At the r2SCAN ΔSCF level, a Zn atom (with a share of the trapped electrons; neighbours O at 1.97, 2.05 and 2.07 Å; nearest metal Zn at 2.50 Å; 1.58 Å from the defect) at an O vacancy holding one H (charge -1; as H on metal; the missing O was bonded to 4 Zn; nearest metals Zn at 1.1 Å, Zn at 1.6 Å, Zn at 2.2 Å, Zn at 3.2 Å and Zn at 3.3 Å) in amorphous In-Ga-Zn oxide (In:Ga:Zn = 1:1:4) (remark: not checked against measurements; a learned potential made the glass; metals trap two of the electrons, and in HSE06 such forms are almost never as stable as charge +1; includes a lasting rearrangement of the glass; without the cell's charged background, about 0.2 eV higher per unit of positive charge) shows a Zn 2p chemical shift in binding energy, referenced to the average of all Zn sites in the defect-free film of 0.07 eV. According to r2SCAN ΔSCF on r2SCAN+rVV10 geometries, a surface Hf atom (bonded to 6 O, and to N of the adsorbate; 0.8 Å below the adsorbate-free surface's top heavy atom) beside intact adsorbed SiMe2(NMe2)2 on bare monoclinic-phase HfO2 (-111) substrate (areal coverage of 0.76 per square nanometer) (remark: its lab check passed, but had no case like this; at best metastable, as a reacted form is lower; less sure for a transition metal in a compound) has a Hf 4f7/2 chemical shift referenced to the substrate's own Hf 4f7/2 line of -0.13 eV, an initial-state Hf 4f7/2 chemical shift referenced to the substrate signal of -0.17 eV and a final-state contribution to the Hf 4f7/2 core-level shift relative to the substrate peak of 0.04 eV. According to HSE06 on r2SCAN+rVV10 geometries, polar orthorhombic (Pca21) HfO2 with La on 6.25% of the cation sites and compensating vacancies on 1.56% of the O sites ((001) film at +1% biaxial strain, one quasi-random Hf30La2O63 cell) (remark: not checked against measurements) has a calculated energy band gap (counting any defect levels) of 5.0 eV. At the transition-state theory on r2SCAN+rVV10 level, the reaction O-H* + B2H6 → O-B2H5* + H2 (first ligand exchange) on α-cristobalite SiO2(101) terminated by 4.9 non-geminal single silanol groups per nm² (lateral cell area of 1.63 nm²) (remark: this method missed its lab check on barriers; a lower path may exist; other bonds change too) shows a log10(rate/s⁻¹) per free site from the gas at 1 Torr, 100 °C of -7.3, a log10(rate/s⁻¹) per free site from the gas at 1 Torr, 200 °C of -5.3, a log10(rate/s⁻¹) per free site from the gas at 1 Torr, 300 °C of -4.0, a log10(rate/s⁻¹) per free site from the gas at 1 Torr, 400 °C of -3.1, a log₁₀ of the first-order rate constant for reaction from the adsorbed state, in s⁻¹, at 100 °C of -0.4 and a log₁₀ of the first-order rate constant for reaction from the adsorbed state, in s⁻¹, at 200 °C of 2.1. According to ωB97M-V/SMD//B3LYP-D4 with no outer waters, the aqueous conversion of [Hf(SO3)(OH)2(H2O)3] (pentagonal bipyramidal, singlet, ligand bound by 2 O) to [Hf(HSO3)(OH)3(H2O)2] (octahedral, singlet, ligand bound by 1 O, protonated at O) (balanced by liquid water; ligand, in any protonation state: sulfite) (remark: not checked against measurements) has a Gibbs energy change under standard-state conditions at 25 °C of 0.2 kJ mol⁻¹. According to ωB97M-V//ωB97X-D3(BJ), the gas-phase dissociative ionization e⁻ + YH(NHMe)2 → Y(NHMe)2⁺ + H + 2 e⁻ (remark: not checked against measurements) has a thermochemical threshold at 0 K of 8.34 eV. At the rev-vdW-DF2//r2SCAN+rVV10 level, the reaction Zr* + 4 F* + 4 CF3COOH(g) → Zr vacancy + Zr(CF3COO)4(g) + 4 HF(g) at a top Zr atom (originally bonded to 6 F) on β-ZrF4(100) (1.54 nm² cell) (remark: r2SCAN+rVV10 missed its lab check on which materials etch) shows an overall ΔE per removed atom of 3.59 eV. According to LAK on r2SCAN geometries, an O atom (bonded to 2 In, 1 Ga and 1 Zn; 3.27 Å from the defect) at an O vacancy (charge 0; the missing O was bonded to 1 Ga and 3 Zn; nearest metals Zn at 1.7 Å, Zn at 1.8 Å, Ga at 1.8 Å, Zn at 2.6 Å and In at 3.4 Å) in InGaZnO4 in the amorphous state (remark: such values missed their lab check; a learned potential made the glass) has a ¹⁷O quadrupole coupling C_Q (eQV_zz/h) of 2.14 MHz. At the DFT-r2SCAN level, an O atom (bonded to 1 In and 3 Zn at 2.00 to 2.11 Å) in amorphous InGaZnO_x (In/Ga/Zn molar ratio 2/1/1) (pristine structure from quench run 3) (remark: such values missed their lab check; a learned potential made the glass; the sign means little, as η is near 1) shows a ¹⁷O quadrupole coupling C_Q (eQV_zz/h) of 2.60 MHz and an electric-field-gradient (EFG) asymmetry η of 0.96. At the RPBE level, scandium-site iron (Fe_Sc) in cubic scandium trialuminide (Pm-3m) (remark: not checked against measurements) shows an E_f − E_f,min for Fe sites, Al-rich limit bounded by zero native defect formation energy of 0.00 eV, an E_f − E_f,min for Fe sites, Sc-rich limit bounded by zero native defect formation energy of 2.50 eV and a defect formation energy relative to the lowest-energy Fe site, with chemical potentials halfway between their extremes of 1.01 eV. According to ωB97M-V//ωB97X-D3(BJ), the gas-phase dissociative ionization e⁻ + CrOBr2 → CrOBr⁺ + Br + 2 e⁻ (remark: not checked against measurements; a ground state's spin is unsure) has a thermochemical threshold at 0 K of 12.03 eV. At the ωB97M-V/SMD//B3LYP-D4 level, Si–O bond cleavage in SiF3-OSiH3 (a cluster model of SiO2) by aqueous F⁻ in the presence of NH4⁺ (explicit solvation by 3 extra waters, 1 molar etchant in preassociated form, associative channel) (remark: this method missed its lab check) shows a Gibbs free energy barrier at 25 °C (largest rise from the reactants or any preceding minimum) of 36.4 kJ mol⁻¹ and a base-10 logarithm of the per-bond Eyring rate in s⁻¹ at 25 °C and a pre-associated etchant concentration of 1 mol L⁻¹ of 6.4. According to HSE06-D3(BJ)//r2SCAN+rVV10, the reaction MoCl5 → MoCl4* + Cl* at a full inhibitor layer of (dimethylamino)trimethylsilane (bound by SiMe3(NMe2) + H* → SiC3H9* + C2H7N; 3.0 per nm²), less one molecule per cell, on hydroxylated (-111) surface of monoclinic ZrO2, with 4.5 bridging OH groups per nm² (slab cell with a surface area of 1.33 nm²) (remark: not checked against measurements; other bonds change too) has an adsorbed-product state energy with respect to the isolated reactants of -2.35 eV. At the harmonic transition-state theory on RPBE//rev-vdW-DF2 level, the reaction Co(acac)3* → Co(CH3C(O)CHC(CH2)O)(acac)2* + H* on Si-terminated CoSi2(111) (acac: acetylacetonate) shows a log10 of the backward rate constant in site⁻¹ s⁻¹ at 300 °C and unit coverages of 4.1 and a log10 of the reactive sticking coefficient at 300 °C of -29.0. According to rev-vdW-DF2, adsorbed Co(CH3N(CH3)CH2CHN(CH3)CH3) on Co(0001) has a total net Bader charge summed over the adsorbate atoms of -0.03 e, a ΔΦ_ads at an area of 0.85 nm² per adsorbate of -2.32 eV and a largest harmonic frequency of the adsorbed species of 3034 1/cm. According to RPBE on rev-vdW-DF2 geometries, one Fe atom on free-standing monolayer 1H-TaS2 with O in place of one S of the upper face (remark: the same calculation in r2SCAN+rVV10 missed its lab check) has an E_bind at the most favourable binding site, free-atom reference, positive when bound of 3.60 eV and an energy at the global minimum site vs. adatom on the pristine sheet of -0.05 eV. According to DFT-r2SCAN, nitrogen-site carbon (C_N) in β-trisilicon tetranitride (charge +1, on the N site with 3 Si at 1.73 Å, atom: N with 1 C at 1.73 Å and 3 Si at 1.89 Å, 1.7 Å from the defect) has a ground-state partial charge on nitrogen from Bader analysis of -1.87 e and a shift in the QTAIM atomic charge of N from its value in the defect-free crystal of 0.44 e. At the DFT-PBEsol level, a silicon vacancy (V_Si) in FeSi-type cobalt monosilicide (remark: not checked against measurements) shows a ΔEf at a hydrostatic volume change ΔV/V0 = -1.5% of -61 meV, a ΔEf at a hydrostatic volume change ΔV/V0 = +1.5% of 49 meV, a change in defect formation energy at -2% biaxial strain in the (001) plane of -127 meV, a change in defect formation energy at +2% biaxial strain in the (001) plane of 54 meV, a formation energy change ΔE_form (uniaxial stress ∥ [100], -1% strain) of -20 meV and a formation energy change ΔE_form (uniaxial stress ∥ [100], +1% strain) of 13 meV. At the LC-ωPBE-D3(BJ)/SMD//B3LYP-D4 level, the aqueous cleavage of the B-N bond of B(OH)2-NHBH2 (a cluster model of boron nitride) by HF2⁻ (microsolvated by 3 extra waters, 1 mol/L etchant, associative route) (remark: this method missed its lab check) shows a Gibbs free energy barrier at 25 °C (largest rise from the reactants or any preceding minimum) of 66.8 kJ mol⁻¹ and a log10 of the pseudo-first-order Eyring rate constant per bond in s⁻¹ at 25 °C and 1 mol/L etchant of 1.1. At the PBE0-D3(BJ) level, gaseous NbCl shows an energy of the broken-symmetry triplet relative to the quintet of 66.3 kJ/mol. At the RPBE//rev-vdW-DF2 level, CH2CC/Ir(211) (remark: the same calculation in rev-vdW-DF2 missed its lab check) shows a formation energy relative to CH4(g) and H2(g) of 3.41 eV. According to DFT-PBEsol, a zirconium self-interstitial (Zr_i) in hexagonal Zr4Al3 (P6/mmm) (remark: the same calculation in r2SCAN missed its lab check on diffusion in compounds; its lowest form is Zr on Al's site plus Al interstitial; a lower path may exist) has an in-plane migration energy Em (⊥ c) of 0.27 eV, an activation enthalpy of diffusion perpendicular to c, ΔHf + ΔHm, at stoichiometry and 300 °C of 4.93 eV, an activation energy for basal migration, measured from the lowest-lying metastable configuration on the path of 0.17 eV, a migration barrier along c of 0.78 eV, a Q∥c (formation plus migration), stoichiometric crystal at 300 °C of 5.44 eV and an Em (∥ c) from the lowest metastable minimum on the path of 0.68 eV. At the DFT-r2SCAN level, polar orthorhombic HfO2 containing Sn on 3.12% of cation sites and uncompensated V_O on 1.56% of O sites (zero external stress, random alloy modelled by one Hf31SnO63 SQS) (remark: not checked against measurements) shows an average low-frequency dielectric constant at constant strain of 22.2, an ε∞ (mean) of 4.80, a static relative permittivity εr along the long axis a at constant strain of 19.7, a static dielectric constant along b at fixed strain of 23.8 and a static relative permittivity εr along the polar c-axis at constant strain of 23.0. At the DFT-HSE06 level, the zinc interstitial (Zn_i) in monoclinic tungstia (P21/c) shows a shortest Zn–O bond length, q = +2 of 2.06 Å and a shortest Zn–O bond length, q = +1 of 2.05 Å.